Task: estimate the collision-limit rate theory on r2SCAN-D4//ωB97X-D3(BJ) result for the gas-phase ligand exchange CuI + SiH2Cl2 → CuH + SiHCl2I (remark: not checked against measurements; no saddle was found, and the real rate may be far lower; a second search found a slower path, over a saddle).
Answer: log10 k_∞ at 100 °C (upper limit, k_∞ in cm³ molecule⁻¹ s⁻¹) -20.5, log10 k_∞ at 200 °C (upper limit, k_∞ in cm³ molecule⁻¹ s⁻¹) -18.1, log10 k_∞ at 300 °C (upper limit, k_∞ in cm³ molecule⁻¹ s⁻¹) -16.6 and log10 k_∞ at 400 °C (upper limit, k_∞ in cm³ molecule⁻¹ s⁻¹) -15.5

Q: What does collision-limit rate theory on CCSD(T)//ωB97X-D3(BJ) give for the gas-phase ligand exchange TaH3(CH3O)2 + BH3 → TaH4(CH3O) + BH2OCH3 (remark: not checked against measurements; no saddle was found, and the real rate may be far lower; the pair may be trapped as a complex)?
A: The log10 k_∞ at 100 °C (upper limit, k_∞ in cm³ molecule⁻¹ s⁻¹) is -17.5, the log10 k_∞ at 200 °C (upper limit, k_∞ in cm³ molecule⁻¹ s⁻¹) is -15.5, the log10 k_∞ at 300 °C (upper limit, k_∞ in cm³ molecule⁻¹ s⁻¹) is -14.1 and the log10 k_∞ at 400 °C (upper limit, k_∞ in cm³ molecule⁻¹ s⁻¹) is -13.2.

Task: estimate the collision-limit rate theory on r2SCAN-D4//ωB97X-D3(BJ) result for the gas-phase protolysis Ni(tmeda)Cl2 + HN(CH3)2 → Ni(N(CH3)2)(tmeda)Cl + HCl (tmeda: tetramethylethylenediamine) (remark: the same calculation in ωB97M-V missed its lab check on rates; no saddle was found, and the real rate may be far lower).
Answer: log10 k_∞ at 100 °C (upper limit, k_∞ in cm³ molecule⁻¹ s⁻¹) -30.0, log10 k_∞ at 200 °C (upper limit, k_∞ in cm³ molecule⁻¹ s⁻¹) -25.9, log10 k_∞ at 300 °C (upper limit, k_∞ in cm³ molecule⁻¹ s⁻¹) -23.2 and log10 k_∞ at 400 °C (upper limit, k_∞ in cm³ molecule⁻¹ s⁻¹) -21.3

Task: estimate the collision-limit rate theory on PBE0-D3(BJ)//ωB97X-D3(BJ) result for the gas-phase formation of Y(OOH)Cl₂ and HCl from YCl₃ and H₂O₂ by protonolysis (remark: the same calculation in ωB97M-V missed its lab check on rates; no saddle was found, and the real rate may be far lower).
Answer: log10 k_∞ at 100 °C (upper limit, k_∞ in cm³ molecule⁻¹ s⁻¹) -10.9, log10 k_∞ at 200 °C (upper limit, k_∞ in cm³ molecule⁻¹ s⁻¹) -10.6, log10 k_∞ at 300 °C (upper limit, k_∞ in cm³ molecule⁻¹ s⁻¹) -10.4 and log10 k_∞ at 400 °C (upper limit, k_∞ in cm³ molecule⁻¹ s⁻¹) -10.3

Task: estimate the collision-limit rate theory on r2SCAN-D4//ωB97X-D3(BJ) result for the gas-phase protolysis Nb(OH)3F2 + H2O → Nb(OH)4F + HF (remark: the same calculation in ωB97M-V missed its lab check on rates; no saddle was found, and the real rate may be far lower).
Answer: log10 k_∞ at 100 °C (upper limit, k_∞ in cm³ molecule⁻¹ s⁻¹) -15.8, log10 k_∞ at 200 °C (upper limit, k_∞ in cm³ molecule⁻¹ s⁻¹) -14.5, log10 k_∞ at 300 °C (upper limit, k_∞ in cm³ molecule⁻¹ s⁻¹) -13.7 and log10 k_∞ at 400 °C (upper limit, k_∞ in cm³ molecule⁻¹ s⁻¹) -13.0

Task: estimate the collision-limit rate theory on PW6B95-D3(BJ)//ωB97X-D3(BJ) result for the abstraction reaction Si(OCH₃)₄ + Br → Si(OCH₂)(OCH₃)₃ + HBr in the gas phase (remark: no saddle was found, and the real rate may be far lower).
Answer: log10 k_∞ at 100 °C (upper limit, k_∞ in cm³ molecule⁻¹ s⁻¹) -12.8, log10 k_∞ at 200 °C (upper limit, k_∞ in cm³ molecule⁻¹ s⁻¹) -11.6, log10 k_∞ at 300 °C (upper limit, k_∞ in cm³ molecule⁻¹ s⁻¹) -10.8 and log10 k_∞ at 400 °C (upper limit, k_∞ in cm³ molecule⁻¹ s⁻¹) -10.2